First-principles data

MgTiO3 (space group C2/m)
functional: WC
remark: doubtful
mean electron mass: 5.21 m_e

luzonite Al0.25Ga0.75As (space group P-43m)
functional: HSE06 hybrid DFT
calculated band gap: 1.70 eV
experiment: Al0.25Ga0.75As (alloy, F-43m): band gap 1.81 eV (film, 300 K, direct, reflectivity)

Al2NP (space group P3m1), (11-20) surface plane, 12.2 Å film
functional: r2SCAN+D4
electron affinity: 3.98 eV

InGaAlAs3 (space group P3m1)
functional: DFT (PBE)
volume: 25.6 Å³/atom

SiO2 (space group C2)
functional: HSE06 hybrid DFT
calculated widest gap near the Fermi level: 7.451 eV
calculated gap between filled and empty levels: 7.451 eV
experiment: SiO2 (quartz, P3121): band gap 9.0 eV (approximate)

ordered In0.5Ga0.5Se (space group R3m), isolated sheet, 1 layer
functional: r2SCAN+D4
calculated band gap: 2.03 eV

TiWAl6 (space group C2/m), neutral H interstitial, 24-atom cell, from the pure elements
functional: DFT (PBE)
defect formation energy: 0.62 eV

GeSe2 (space group Fdd2), (010) surface plane, 21.3 Å film
functional: DFT-LDA
ionization energy: 5.95 eV

VHfO4 (space group Pc)
functional: r2SCAN meta-GGA
net moment: 0.17 μB/atom

PbSnSi4C5Ge (space group Cm)
functional: DFT (PBEsol)
remark: doubtful: the cell and its end members may not have kept one structure
energy of mixing from Sn2Si4C5Ge and Pb2Si4C5Ge in the Cm structure: 41.88 meV/atom

Mo3Si (space group Fm-3m)
functional: r2SCAN meta-GGA
density of states within about 0.4 eV of the Fermi level: 0.677 states/eV per atom

Sn2GeSi5 (space group Amm2), neutral Si-on-Ge antisite, 32-atom cell, from the pure elements
functional: PET-OMat-S (machine-learned potential)
defect formation energy: 0.01 eV